First-principles data

Q: What does DD-r2SCAN + one-dimensional multiphonon theory with HSE06 coupling give for an oxygen–hydrogen defect pair (O_i–H_i) in baddeleyite-type hafnium dioxide (net spin 1 μB at charge -2 and 0 μB at charge -3, in a metastable form at charge -2) (remark: one charge is never the lowest (negative U); the pair isn't bound at some charges; the host also self-traps holes; from an extrapolated curve; other routes probably dominate; such values missed their lab check badly, and real capture can be far faster)?
A: The direct nonradiative multiphonon hole capture cross section at T = 300 K, initial charge state -3 is 2e-20 cm².